Calculated properties

Formula	Symmetry	Case	Functional	Result
Pt₃Ta	Pm-3m, #221	-	DFT (PBEsol)	bulk modulus B0 292 GPa
NiNa₆B₄O₁₀	P-1, #2	-	PBE+U	average volume per atom 13.3 A^3/atom
InGaS2	-	sheet	DFT (PBEsol)	lowest optical phonon frequency at Γ (imaginary shown as negative) 54.53 cm⁻¹
Al₂ZnO₄ spinel	Fd-3m, #227	+2.25% uniaxial strain along [111]	revPBE+D3(BJ)	calculated energy band gap 4.03 eV